MS2 predicts that C4 Hf1 Si2 Zr1 (P3m1) has a mean atomic volume of 13.1 A^3/atom.
GGA-PBEsol predicts that Cd3 Hg1 S2 Se2 (R3m) has a mean atomic volume of 26.7 A^3/atom.
PET-MAD-S 1.6 (machine-learned potential) gives Sb4 Se1 Te5 (Imm2) (at 1.5 GPa) a mean atomic volume of 30.1 A^3/atom.
DFT-LDA gives Cu2 Se3 (R-3m) a mean atomic volume of 16.9 A^3/atom.